crystal, symmetry, system, method, remark, substitutional energy [eV]
Ru2B3, P63/mmc, "Br substituting for B (6-fold site), 1 in 24", r²SCAN+SOC, -, 7.34
Ni5Sb2, P-1, "Sn_Sb (10-fold site), 1 out of 8", r²SCAN+rVV10+SOC, doubtful: it includes the strain energy of another functional's geometry, -0.04
Ca2MgCu4Si3, P-4m2, "Bi_Si (4-fold site), 1 out of 12", DFT-HSE06, -, -0.22
Ag7Al, P4/mmm, "Ge_Al, 1 out of 4", r²SCAN+rVV10, doubtful, 0.67
Ni2As, Fm-3m, "Pt_Ni, 1 out of 16", DFT-r2SCAN, -, 0.28
V2CdBr6, -, "Ti_V in a sheet, 1 out of 10", DFT-r2SCAN, -, -0.20
FeIr3, P4/mmm, "Cd_Ir (site 1 of 2), 1 out of 24", DFT-r2SCAN, doubtful: it includes the strain energy of another functional's geometry, 0.94
Sn3Ge7Si2, Cm, "As_Ge (site 3 of 7), 1 out of 21", MS0, doubtful: it includes the strain energy of another functional's geometry, 0.49
In5N3P2, Cm, "Pb_In (site 3 of 5), 1 out of 15", DFT-HSE06, -, 1.44
LaAg2Al2, Cmme, "Au_Ag (4-fold site), 1 out of 12", PET-OMAD-S (machine-learned potential), -, -0.89
AgIn5, I4/mcm, "Sn_In (9-fold site), 1 out of 20", DFT-HSE06, doubtful, 0.28
Mg2Cd3S3Te2, Cm, "Sb_S (site 2 of 3), 1 out of 9", DFT-PBEsol, -, 2.16